Calculated properties

Y6InGaN8 (space group C2/m, No. 12), -1.6% [010] uniaxial strain / DFT (LDA) / longest center-to-vertex distance in the In coordination polyhedron 2.369 Å / average transverse strain 0.479 %